Simulation summary

We ran HSE06 ΔSCF on r2SCAN geometries on Lu on Hf's site next to Y on Hf's site in monoclinic HfO2 [P21/c] (charge 0, atom: Lu with 7 O at 2.13 to 2.32 Å, part of the defect) (remark: such values missed their lab check, which had only other elements) and found that its Lu 4d core-level binding energy shift relative to substitutional Lu on the Hf site in charge state -1 is 0.59 eV.